[HSE06] monoclinic hafnium oxide in P21/c, Va_Hf-Si_Hf pair (remark: the host may rearrange around Si_Hf–v_Hf(0); Si_Hf–v_Hf can rearrange into a lower defect): transition level ε(-3/0) measured from the VBM = 1.70 eV, transition level ε(-3/0) measured down from the CBM = 3.98 eV
[HSE06] CdZnS2 in Pmc21, vanadium-on-Zn substitution: transition level ε(0/+1) measured from the VBM = 1.74 eV, transition level ε(0/+1) measured down from the CBM = 0.88 eV
[r2SCAN+rVV10 with HSE06 band edges] La4Bi2S9 in Pnma, point defect La_i (remark: further charges may be stable): transition level ε(+2/+3) measured from the VBM = 1.56 eV, transition level ε(+2/+3) measured down from the CBM = 0.15 eV, transition level ε(+1/+2) measured from the VBM = 1.64 eV, transition level ε(+1/+2) measured down from the CBM = 0.07 eV, transition level ε(0/+1) measured from the VBM = 1.69 eV, transition level ε(0/+1) measured down from the CBM = 0.02 eV
[HSE06] Ba5SnTe6 in C2/m, point defect Va_Ba, Wyckoff position 2a (0, 0, 0): transition level ε(+2/+4) measured from the VBM = 0.48 eV, transition level ε(+2/+4) measured down from the CBM = 1.81 eV, transition level ε(-2/+2) measured from the VBM = 0.56 eV, transition level ε(-2/+2) measured down from the CBM = 1.73 eV
[r²SCAN] θ-alumina in C2/m, Ga_Al-Ga_Al pair (remark: some electrons of Ga_Al–Ga_Al(-2) may be the host's own; the host may rearrange around Ga_Al–Ga_Al(-2)): transition level ε(-2/0) measured from the VBM = 5.65 eV
[r²SCAN] bixbyite indium oxide, Ti_In-Si_In pair: transition level ε(+2/+3) measured from the VBM = -0.35 eV
[r2SCAN+rVV10 with HSE06 band edges] Ag2CdGeTe2Se2 in C2, point defect Va_Ag: transition level ε(-1/0) measured from the VBM = 0.05 eV, transition level ε(-1/0) measured down from the CBM = 0.74 eV
[DD-RSH-CAM] orthorhombic calcium metagermanate perovskite, point defect Ge_i (remark: further charges may be stable): transition level ε(+2/+4) measured from the VBM = 3.36 eV, transition level ε(+2/+4) measured down from the CBM = 1.81 eV, transition level ε(0/+2) measured from the VBM = 4.35 eV, transition level ε(0/+2) measured down from the CBM = 0.82 eV